First-principles data

Compound  Case  Theory  on-site IFC of Sr (isotropic) [eV/Å²]
MgO  Sr_Mg defect, neutral charge state  PBEsol  19.4